gaseous Ti(vinyl)4⁺ (doublet, rearranged, cation of: tetravinyltitanium) was studied in ωB97X-D3(BJ), where its zero-point energy equals 4.646 eV.
gaseous Ir(O)H2⁻ (singlet, anion of: dihydridooxoiridium) was studied in ωB97X-D3(BJ), where its zero-point energy equals 0.449 eV.